crystal  space group  method  result
monoclinic Ba6Ca2Ru3TaO18  No. 8  r²SCAN  hole eff. mass (b direction) 3.6 m0
C10H10O6  C2/c  r²SCAN  r2SCAN band gap before spin-orbit correction 2.27 eV
rhombohedral intermetallic Zr2IrZn16  No. 160  r²SCAN  C_abs/V of a small sphere in water (400–700 nm) 12 μm²/μm³; C_abs/V of a small sphere in water (700–1350 nm) 5.1 μm²/μm³
monoclinic Ba3Si2As4  No. 15  r2SCAN+rVV10  Ba 5p orbital occupancy per atom 6.0; centroid of the occupied Ba 5p PDOS (E_VBM = 0) -12.99 eV; Si 3p orbital occupancy per atom 2.5; As 4s orbital occupancy per atom 1.7; centroid of the occupied As 4s PDOS (E_VBM = 0) -9.70 eV; As 4p orbital occupancy per atom 4.4
monoclinic lanthanum platinum hydride LaPtH5  No. 15  r²SCAN  lightness (L*) 58; a* value -1; CIELAB b* 5; chroma C* 6
orthorhombic intermetallic Y6Au2Zn  No. 71  r²SCAN  electronic DOS at the Fermi energy 0.86 per eV per atom
monoclinic thallium lead indium bromide Tl2PbIn2Br6  No. 12  r2SCAN+rVV10  m_h* (16° from a*) 0.40 m0; hole effective mass at 16° from the c axis 0.62 m0; hole eff. mass (b direction) 1.3 m0
tetragonal thallium silver iron bromide TlAgFeBr4  No. 82  r2SCAN+U+rVV10  formation energy -0.65 eV atom⁻¹
monoclinic intermetallic AgIn8Bi2  No. 12  r²SCAN  Ag 4d partial density of states at the Fermi level per eV per Ag atom 0.044; In 5s partial density of states at the Fermi level per eV per In atom 0.12; In 5p partial density of states at the Fermi level per eV per In atom 0.32; Bi 6s partial density of states at the Fermi level per eV per Bi atom 0.046; Bi 6p partial density of states at the Fermi level per eV per Bi atom 0.41
Sc4Ni3Ga16  P4/mmm  r²SCAN  Ga 4p orbital occupancy per atom 2.2; occupied Ga 4p band center relative to the Fermi level -4.20 eV
orthorhombic uranium germanide UGe2  No. 65  r²SCAN  electronic density of states N(E_F) with SO coupling 0.63 per eV per atom
PbN2I2  C2/m  r2SCAN+rVV10  N–N nearest-neighbor distance 1.09 Å; NN Pb–I separation 3.23 Å
NdPd2Si2  I4/mmm  r²SCAN  imaginary part of the interband dielectric function at 3 eV 7.6; imaginary part of the interband dielectric function at 5 eV 7.5
cubic Ca6Ge2O  No. 225  r²SCAN  electron population outside the atomic regions per formula unit 0.98
orthorhombic intermetallic Sc2NiIrAl4  No. 38  r²SCAN  electric field gradient (EFG) V_zz at nickel nuclei 1.79 ×10²¹ V/m²; nickel electric field gradient (EFG) asymmetry parameter 0.93; magnitude of the Ni quadrupole coupling constant 7.02 MHz; highest-frequency Ni NQR line 3.99 MHz
monoclinic potassium silver uranium sulfide KAgUS3  No. 11  r2SCAN+rVV10  NN Ag–S separation 2.51 Å; NN U–S separation 2.66 Å; NN K–S separation 3.25 Å